First-principles data

* amorphous In-Ga-Zn-O (In:Ga:Zn = 1:3:6), H atom (neighbours Ga at 1.78 Å (which has 3 O), Zn at 1.88 Å (3 O), Zn at 1.95 Å (3 O); nearest O at 2.68 and 2.73 Å) at an O vacancy holding one H (charge -1; as H on metal; the missing O was bonded to 1 Ga and 3 Zn; nearest metals Ga at 1.8 Å, Zn at 1.9 Å, Zn at 2.2 Å, Zn at 2.6 Å and Zn at 3.3 Å): r²SCAN (remark: such values missed their lab check, which had only other elements; a learned potential made the glass; metals trap two of the electrons, and in HSE06 such forms are almost never as stable as charge +1; the sign means little, as η is near 1) quadrupole coupling C_Q of ²H -0.028 MHz, field-gradient asymmetry η 0.92
* decomposition of surface-bound RuOF to surface-bound RuO and F on Ru(0001) with 7.9 coadsorbed O atoms per nm², 1.02 nm² of surface per periodic cell: rev-vdW-DF2 (remark: this method puts whole depositions too far uphill) reaction energy (each species adsorbed separately) 1.01 eV
* amorphous Al2O3 with 7.2 OH per nm², reaction O-[C3H9Si]* + MoO2Cl2 → O-MoOCl2(O[C3H9Si])* at a full inhibitor layer of hexamethyldisilazane (bound by SiMe3(NHSiMe3) + H* → SiC3H9* + SiC3H11N; 2.7 per nm²), 1.11 nm² cell: ωB97M-V//r2SCAN+rVV10 (remark: not checked against measurements; one patch of a glass that a learned potential made; the slab has a lower form) transition-state energy (relative to the separated reactants) 0.86 eV, activation barrier (from the adsorbed state) 1.48 eV, reaction energy (from the separated reactants to the adsorbed products) -0.47 eV
* dangling bond on a Si atom back-bonded to three Si, near the interface between SiO₂ and Si-strained Si₀.₇₅Ge₀.₂₅(001), 0.8 Å into the Si0.75Ge0.25 from interface 2, total charge 0, reaction: Si-H + H2O → Si-OH + H2: r2SCAN + harmonic transition-state theory (remark: one path at one site in one model; only H's modes are counted; no tunnelling; not checked against measurements) kinetic isotope effect on the forward rate, hydrogen over deuterium (at 125 °C) 4.5, kinetic isotope effect on the forward rate, hydrogen over deuterium (at 400 °C) 2.7, kinetic isotope effect on the reverse rate, hydrogen over deuterium (at 125 °C) 2.3, kinetic isotope effect on the reverse rate, hydrogen over deuterium (at 400 °C) 2.1
* pristine TiN (100) facet, N atom (bonded to 2 C and Hf, and to Ti of the surface; N-C 1.46 Å, N-Hf 2.10 Å, N-surface Ti 2.39 Å) of intact adsorbed Hf(NMe2)4, surface concentration Γ = 0.86 nm⁻²: PBEsol ΔSCF on r2SCAN+rVV10 geometries (remark: not checked against measurements; the hole is probably overscreened in this small cell) core-level N 1s binding-energy shift (relative to N bonded to 2 C and Hf in gaseous Hf(NMe2)4, after adding the adsorbate-free surface's work function) -0.66 eV
* amorphous In-Ga-Zn-O (In:Ga:Zn = 2:1:1), O atom (bonded to 2 In and 1 Zn; 3.39 Å from the defect) (the lower in coupling of 2 such) at an O vacancy (charge +2; the missing O was bonded to 4 In; nearest metals In at 2.1 Å, In at 2.2 Å, In at 2.6 Å, In at 2.9 Å and In at 3.5 Å): HSE06 on r2SCAN geometries (remark: such values missed their lab check; a learned potential made the glass) quadrupole coupling C_Q of ¹⁷O 3.40 MHz
* cubic aluminum (Al) (Fm3̄m), Ti-F complex (substitutional Ti and off-center substitutional F on two Al sites), 108-site supercell, pair separation 3.61 Å, lattice-site separation 4.88 Å, 2 common host neighbors, F coordinated by 3 Al: r²SCAN (remark: this method missed its lab check on indium's pairs in Cu and Ag; may include binding to the vacancy beside F; the interaction reaches far, so further shells and periodic images may matter; may not be converged with the k-mesh) binding energy (positive if they attract) 0.046 eV
* suspended 5-cation-layer-thick membrane cut parallel to the (110) plane of polar orthorhombic HfO₂ (Pmn2_1), indexing cell 3.4 × 5.1 × 3.8 Å, biaxial strain: +3%, adsorbates: none: one-shot HSE06 on r2SCAN+rVV10 orbitals and geometries (remark: this method missed its lab check; the k-mesh can miss a band edge) ionisation energy (from the bulk band edge, mean of both faces) 8.01 eV
* gas-phase reaction Y(nPr)3 → YH(nPr)2 + propene: transition-state theory on PBE0-D3(BJ) (remark: not checked against measurements; the saddle lies below the separated products) log10 of the high-pressure rate constant in s⁻¹ (200 °C) 5.9, log10 of the high-pressure rate constant in s⁻¹ (300 °C) 7.2, log10 of the high-pressure rate constant in s⁻¹ (400 °C) 8.2
* interstitial O in amorphous InGaZnO4, at a site where it rests at charge 0 as a peroxide ion, with O bonded to Ga at 2.00 Å, Zn at 2.28 Å, and O bonded to Ga at 1.93 Å, Zn at 2.14 Å, In at 2.43 Å, Fermi level at the conduction band minimum, against ½O2: HISS (remark: a learned potential made the glass; not checked against measurements, and a related check on crystals missed; one site in one model) formation energy (charge 0) 0.60 eV
* α-cristobalite SiO₂(101) surface with 4.9 single silanol groups per nm², Ta atom (in Cl4Ta; bonded to 4 Cl, and to 2 O of the surface) of the adsorbed product of the step O-H* + TaCl5 → O-TaCl4* + HCl, surface concentration Γ = 0.61 nm⁻²: r2SCAN ΔSCF on r2SCAN+rVV10 geometries (remark: its lab check passed, but had no case like this; its calibration, in a metal, may not carry over; the product may have lower forms; less sure for a transition metal in a compound) core-level Ta 4f7/2 binding energy (from the vacuum level of the adsorbate-free surface, calibrated to one measured line) 33.10 eV
* reaction Al(CH3)3* → Al(CH3)2* + CH3* on Al/Ni-terminated NiAl(110) precovered with 2.4 acac per nm², 1.64 nm² cell, acac: acetylacetonate: rev-vdW-DF2 Al-C distance in the transition state (breaking bond) 2.78 Å, magnitude of the transition state's imaginary frequency (rigid slab) 85 cm-1, net Bader charge on the adsorbate in the transition state 0.04 e, zero-point correction to the forward barrier -0.03 eV
* monoclinic P21/c HfO₂ doped with 6.25% Si on the cation sites, -3% biaxial strain relative to the polar phase's (001) plane, lowest-energy orientation for this phase, one Hf₃₀Si₂O₆₄ SQS cell: r2SCAN+rVV10 (remark: not checked against measurements) mean static permittivity (at fixed strain) 17.3, static permittivity normal to the film (at fixed strain, with its long axis along the film's normal and its twofold axis in the film's plane) 14.9, mean optical permittivity 4.56, lowest principal static permittivity (at fixed strain) 14.6, middle principal static permittivity (at fixed strain) 18.2, highest principal static permittivity (at fixed strain) 19.1
* the gas-phase reaction BiH2(hmds) → BiH + SiMe3(NHSiMe3), hmds: bis(trimethylsilyl)amido: transition-state theory on PBE0-D3(BJ) (remark: not checked against measurements; the products need a change of spin) log10 of the high-pressure rate constant in s⁻¹ (200 °C) -1.8, log10 of the high-pressure rate constant in s⁻¹ (300 °C) 0.9, log10 of the high-pressure rate constant in s⁻¹ (400 °C) 2.7
* heavily silicon-doped β-Ga₂O₃ (C2/m) with dopants occupying 8.33% of the gallium sites (3.2×10²¹ atoms/cm³), neutral impurity under periodic boundary conditions, site surrounded by 4 O, cell held at the undoped r2SCAN lattice, without spin-orbit coupling: LAK on r2SCAN geometries (remark: not checked against measurements) Fermi level above the conduction band edge (undoped host with as many electrons in rigid bands) 1.880 eV, density of states at the Fermi level (undoped host with as many electrons in rigid bands) 3.6e+21 per eV per cm³
* Si₂N₂O on a Si(001) substrate, Si dangling bond (backed by three Si, a centre of the Pb family) near the interface, 0.8 Å into the Si from interface 1, total charge 0, reaction: Si-H + HF → Si-F + H2: HISS (remark: one path at one site in one model; an end point may not be fully relaxed; more than one step, with one saddle converged; not checked against measurements) reverse barrier 1.41 eV